Task: estimate the GGA-PBE result for In$_{2}$GaAlO$_{6}$ (space group No. 146) (biaxially strained by +1.6% in the (0001) plane).
Answer: out-of-plane strain normal to (0001) -1.166 %

Q: What does r2SCAN meta-GGA give for Ca$_{4}$HfN$_{4}$ (space group No. 2) (biaxially strained by -2% in the (100) plane) (remark: doubtful)?
A: The directional harmonic mean hole mass ⟨1/m$_{h}$*⟩⁻¹ is 1.904 m₀.

Q: What does r2SCAN meta-GGA give for Sr2GaMnO5F (space group Pmmm) (+3% shear strain between [100] and [001]) (remark: not the ground state)?
A: The magnetic moment per atom is 0.30 μB/atom.

Q: What does PW91 give for Lu2NiSi3 (space group P-6m2)?
A: The mean density of states in a window of roughly ±0.2 eV centred on E$_{F}$ is 0.694 states/eV per atom.

Q: What does DFT-LDA give for Cu2GaAlO4 (space group P-3m1) (remark: without LO-TO splitting)?
A: The highest optical phonon frequency at Γ is 799 cm⁻¹.

Q: What does HSE06 hybrid DFT give for a 2D sheet of MnBi$_{2}$Te$_{4}$ (-0.8% equibiaxial in-plane strain)?
A: The maximum spin magnetic moment on a single atom is 4.423 μB.

Task: estimate the GGA-PBEsol result for MgZnO$_{2}$ (space group No. 99) (remark: without LO-TO splitting).
Answer: highest optical phonon frequency at Γ 613 cm⁻¹

Task: estimate the r2SCAN meta-GGA result for L11 PtCu (ε_[0001] = +2%, uniaxial).
Answer: mean density of states in a window of roughly ±0.2 eV centred on E$_{F}$ 0.392 states/eV per atom and mean carrier speed at the Fermi energy 8.146 10⁵ m/s

Q: What does GGA-PBE give for Fe (space group No. 225) (remark: doubtful)?
A: The mean density of states in a window of roughly ±0.2 eV centred on E$_{F}$ is 1.599 states/eV per atom and the mean carrier speed at the Fermi energy is 3.763 10⁵ m/s.

Task: estimate the PBE+U result for Sr$_{6}$Mn$_{2}$Rh$_{3}$O$_{15}$ (space group No. 155).
Answer: magnetic moment per atom 0.04 μB/atom

Task: estimate the r2SCAN meta-GGA result for K$_{2}$Fe$_{2}$Nb$_{4}$O$_{13}$ (space group No. 12).
Answer: magnetic moment per atom 0.38 μB/atom

Task: estimate the r2SCAN meta-GGA result for CdZnS$_{2}$ (space group No. 156).
Answer: computed electronic band gap 1.69 eV